First-principles data

crystal & case & theory & remark & result \\
\hline
methyl-functionalized amorphous SiO$_2$ (model of SiOCH) with 2.8 Si-CH$_3$/nm² and 1.4 OH/nm² & reaction O-H* + SiMe3Cl → O-SiMe3* + HCl (SiMe3Cl = chlorotrimethylsilane), A = 1.45 nm² per cell & optB88-vdW//r²SCAN+rVV10 & r2SCAN+rVV10 missed its lab check on barriers; one patch of a glass that a learned potential made; the slab may have a lower form & transition-state energy relative to the adsorbed state 1.37 eV; transition-state energy referenced to the reactants at infinite separation 0.58 eV \\
clean Si(001)-2×1 at an in-plane strain of −1.5% & reaction AsH3(g) → AsH2* + H* (dissociative adsorption) at the two atoms of one dimer (bare Si and bare Si), A = 2.29 nm² per surface cell & HSE06-D3(BJ)//r²SCAN+rVV10 & r2SCAN+rVV10 missed its lab check on barriers & forward reaction barrier from the adsorbed state 0.69 eV; apparent barrier referenced to separated reactants -0.53 eV; E$_a$,rev 2.05 eV \\
clean (111) surface of Al & reaction MoCl5 → MoCl4* + Cl* (dissociative adsorption), A = 1.10 nm² per surface cell & r²SCAN+rVV10 & this method missed its lab check on barriers & forward reaction barrier from the adsorbed state 0.18 eV; apparent barrier referenced to separated reactants -3.64 eV; E$_a$,rev 0.46 eV \\
F/Si$_{0.5}$Ge$_{0.5}$(100)-(2×1) at a coverage of one F on each dimer atom & etch step (*Si)2SiF2 + HF(g) → (*Si)SiF3 + *SiH (HF breaking the Si-Si back bond; once the site has reacted with 1 F2), scission of the 2.34 Å bond at the Si center initially coordinated by F (1.59 Å), F (1.59 Å), Si (2.33 Å) and Si (2.34 Å), 1.22 nm² cell & rev-vdW-DF2//r²SCAN+rVV10 & r2SCAN+rVV10 missed its lab check on barriers; one random arrangement of the alloy & ΔE‡ relative to the adsorbed reactants 1.50 eV; ΔE‡ measured from the separated reactants 1.05 eV; E$_a$,rev 2.15 eV \\
clean Si(001)-2×1, strained by +3.0% in its plane & reaction 2 Sb (top layer) → Sb2(g) + a dimer vacancy (desorption of a group V dimer) at the two atoms of one dimer (bare Sb and bare Sb), 2.51 nm² cell & HSE06-D3(BJ)//r²SCAN+rVV10 & not checked against measurements; no saddle was found & E$_a$ 6.39 eV \\
(10$\bar{1}$0) face of GaN with no preadsorbed species & etch step *NH2 + *NH → *N + NH3(g) (NH3 forming from NH2 and a neighbouring NH; once the site has reacted with 3 HF), simulation cell of 0.99 nm² & rev-vdW-DF2//r²SCAN+rVV10 & not checked against measurements; the initial surface may have a lower form & E$_a$ 2.93 eV; reverse barrier height measured from the adsorbed product state 0.62 eV \\
hydroxylated α-Al2O3(0001), with 15.3 bridging OH per nm² & reaction O-H* + O-AlEt2* → (O)2AlEt* + C2H6 (later ligand exchange; following O-H* + AlEt3 → O-AlEt2* + C2H6; the grafted Al is bonded to one O and one OH of the surface), 1.37 nm² cell & r²SCAN+rVV10 & this method missed its lab check on barriers & E$_a$ 0.72 eV; activation energy of the reverse reaction starting from the adsorbed products 2.01 eV \\
monolayer MoS2 & etch step Cl2(g) → Cl (held as an anion, near the surface but with no covalent bond to it) + Cl (on 1 S) (Cl2 breaking its Cl-Cl bond), surface area of 1.40 nm² per cell & rev-vdW-DF2//r²SCAN+rVV10 & not checked against measurements; a lower path may exist & intrinsic barrier from the adsorbed state 1.24 eV; energy of the TS referenced to the separated reactants 0.97 eV; reverse reaction barrier 0.21 eV; effective barrier, defined as the largest rise from any state to a later state 1.24 eV \\
Ge(100) 2×1 with both atoms of every dimer bearing one Cl & etch step (*Ge)2GeCl2 + HCl(g) → (*Ge)GeCl3 + *GeH (HCl breaking the Ge-Ge back bond; once the site has reacted with 1 HCl), surface area of 1.28 nm² per cell & RPBE//r²SCAN+rVV10 & r2SCAN+rVV10 missed its lab check on barriers; includes the strain of a crowded layer & intrinsic barrier from the adsorbed state 1.72 eV; energy of the TS referenced to the separated reactants 1.78 eV; reverse reaction barrier 1.25 eV; effective barrier, defined as the largest rise from any state to a later state 1.78 eV \\
clean (110) surface of Mo & reaction SiH2Cl2 → SiH2Cl* + Cl* (dissociative adsorption), A = 1.12 nm² per surface cell & rev-vdW-DF2//r²SCAN+rVV10 & r2SCAN+rVV10 missed its lab check on barriers; a lower path may exist & forward reaction barrier from the adsorbed state 0.01 eV; apparent barrier referenced to separated reactants -2.56 eV; E$_a$,rev 0.95 eV \\
α-AlF$_3$(01$\bar{1}$2) at the hexacoordinated surface site & ligand transfer F* + SiCl4 → Cl* + SiFCl3, which hands Cl to a top Al atom (originally bonded to 6 F; already with 1 Cl in place of as many F), surface area of 1.92 nm² per cell & r²SCAN+rVV10 & this method missed its lab check on barriers & intrinsic barrier from the adsorbed state 1.81 eV; energy of the TS referenced to the separated reactants 1.17 eV; E$_a$,rev (from the adsorbed products) 0.77 eV \\
OH-terminated amorphous HfO$_2$ (6.7 OH nm⁻²) & reaction C4H9S* + H2 → BuSH + H* at a full inhibitor layer of butanethiol (bound by BuSH + OH* → C4H9S* + H2O; 3.3 per nm²), A = 1.19 nm² per cell & r²SCAN+rVV10 & this method missed its lab check on layers' densities and losses; one patch of a glass that a learned potential made & transition-state energy relative to the adsorbed state 1.86 eV; transition-state energy referenced to the reactants at infinite separation 1.83 eV; ΔE, separated reactants → adsorbed products 1.66 eV; ΔE$_r$ for non-interacting reactants going to non-interacting products 2.24 eV; product desorption energy 0.58 eV \\
bare Ta(110) & reaction Ru(dmbd)(CO)3 → Ru(dmbd)(CO)2* + CO* (dissociative adsorption; dmbd = 2,3-dimethylbutadiene), 1.23 nm² cell & r²SCAN+rVV10 & this method missed its lab check on barriers & forward reaction barrier from the adsorbed state 0.43 eV; apparent barrier referenced to separated reactants -7.67 eV; E$_a$,rev 0.88 eV \\
amorphous Si3N4 with 4.3 NH2 and 4.3 NH per nm² & reaction N-H* + MoCp2H2 → N-MoH2(C5H5)* + CpH (MoCp2H2 = bis(cyclopentadienyl)dihydridomolybdenum), 1.16 nm² cell & HSE06-D3(BJ)//r²SCAN+rVV10 & r2SCAN+rVV10 missed its lab check on barriers; its edge-sharing tetrahedra may be unusually reactive; one patch of a glass that a learned potential made; the slab has a lower form & transition-state energy relative to the adsorbed state 2.42 eV; transition-state energy referenced to the reactants at infinite separation 1.42 eV \\
Ru(0001) (clean surface) & reaction C6H13S* + H2O → HexSH + OH* at a full inhibitor layer of hexanethiol (bound by HexSH → C6H13S* + ½ H2; 5.7 per nm²), A = 1.57 nm² per cell & r²SCAN+rVV10 & this method missed its lab check on layers' densities and losses; a higher saddle may lie on the way & transition-state energy relative to the adsorbed state 1.41 eV; transition-state energy referenced to the reactants at infinite separation 1.04 eV \\
hydroxylated wurtzite ZnO(0001) with 5.6 bridging OH/nm² & reaction O-H* + Hf(NMe2)4 → O-Hf(NMe2)3* + HNMe2 (first ligand exchange), A = 1.08 nm² per surface cell & HSE06-D3(BJ)//r²SCAN+rVV10 & r2SCAN+rVV10 missed its lab check on barriers; the polar slab has an unscreened field & forward reaction barrier from the adsorbed state 0.20 eV; apparent barrier referenced to separated reactants -2.81 eV; activation energy of the reverse reaction starting from the adsorbed products 0.68 eV; maximum uphill energy along the full pathway through desorption, from any state to any later one 0.37 eV \\
2×1-reconstructed clean Si(001) & reaction As (second layer) + Si (top layer) → As (top layer) + Si (second layer) (direct exchange between the top two layers; the two bonded atoms swap places directly, with no adatom or vacancy to help), A = 2.36 nm² per surface cell & RPBE//r²SCAN+rVV10 & not checked against measurements; a bare dimer is flat rather than buckled in some state & E$_a$ 1.02 eV; E$_a$,rev 1.89 eV \\
clean TiN (100) facet & reaction Mo(PhEt)2 → Mo(PhEt)* + PhEt* (Mo(PhEt)2 = bis(ethylbenzene)molybdenum) at a full inhibitor layer of aniline (bound by aniline → C6H6N* + ½ H2; 4.5 per nm²), A = 1.78 nm² per cell & rev-vdW-DF2//r²SCAN+rVV10 & not checked against measurements; a surface atom is drawn up, over an unknown barrier; from a constrained structure, not a true saddle; its electronic state is in doubt & transition-state energy relative to the adsorbed state 5.62 eV \\
amorphous InGaZnO$_4$ with a surface OH concentration of 6.9 per nm² & reaction O-H* + O-SiH(NMe2)2* → (O)2SiH(NMe2)* + HNMe2 (later ligand exchange; following O-H* + SiH(NMe2)3 → O-SiH(NMe2)2* + HNMe2; the grafted Si is bonded to one O of the surface), A = 1.16 nm² per surface cell & RPBE//r²SCAN+rVV10 & r2SCAN+rVV10 missed its lab check on barriers; may be largely strain; one patch of a glass that a learned potential made & E$_a$ 1.33 eV; activation energy of the reverse reaction starting from the adsorbed products 0.77 eV; maximum uphill energy along the full pathway through desorption, from any state to any later one 1.43 eV \\
otherwise clean GaAs(001) with the β2(2×4) reconstruction & reaction PH2* → PH* + H* (decomposition of an adsorbed fragment; the group's H moves to a surface As atom that is three or more bonds from its site, and its P atom bonds to a surface Ga atom that is two bonds from its site) at a threefold atom at the trench's edge and the dimer atom that it bears (Ga-PH2 and As-H), A = 2.55 nm² per surface cell & r²SCAN+rVV10 & this method missed its lab check on barriers & E$_a$ 0.99 eV; E$_a$,rev 0.19 eV \\
OH-terminated amorphous Ta$_2$O$_5$ (4.7 OH nm⁻²) & reaction O-H* + SiMe3(NMe2) → O-SiMe3* + HNMe2 (SiMe3(NMe2) = (dimethylamino)trimethylsilane), A = 1.27 nm² per cell & rev-vdW-DF2//r²SCAN+rVV10 & r2SCAN+rVV10 missed its lab check on barriers; a lower path may exist; one patch of a glass that a learned potential made; the slab has a lower form & transition-state energy relative to the adsorbed state 0.43 eV; transition-state energy referenced to the reactants at infinite separation -0.66 eV \\
bare tetragonal SrTiO3(001), SrO-ended & etch step *Sr + *OH + HBr(g) → *Sr-Br + H2O(g) (HBr turning OH into H2O, with its Br going to Sr; once the site has reacted with 1 HBr), 1.21 nm² cell & r²SCAN+rVV10 & not checked against measurements; a barrierless path may exist; a higher saddle may lie on the way; no saddle was found & transition-state energy relative to the initial state of the path 1.13 eV \\
otherwise H-saturated Si(001)(2×1) & reaction Cl* + H* → HCl(g) (recombinative desorption) at the two atoms of one dimer (Si-Cl and C-H), A = 2.36 nm² per surface cell & ωB97M-V//r²SCAN+rVV10 with a CCSD(T) cluster correction & r2SCAN+rVV10 missed its lab check on barriers; a lower path may exist & E$_a$ 3.16 eV; activation energy of the reverse reaction starting from the adsorbed products 0.28 eV; maximum uphill energy along the full pathway through desorption, from any state to any later one 3.16 eV \\
clean (110) surface of AlAs & reaction Ga (adatom) + Al (top layer) → Ga (top layer) + Al (adatom) (an adatom's exchange into the top layer), A = 1.36 nm² per surface cell & RPBE//r²SCAN+rVV10 & not checked against measurements & E$_a$ 1.35 eV; E$_a$,rev 0.73 eV \\